[MACE-MPA-0 (machine-learned potential)] MgZrCo [Cmcm], neutral vacant zirconium site (Va_Zr), 36-atom host supercell, chemical potentials taken from the elemental phases: energy of formation = 3.3 eV
[r2SCAN+rVV10] PtNi5 [P4/mmm], (110) surface plane, 3.6 Å thick film: E_vac − EF = 5.2 eV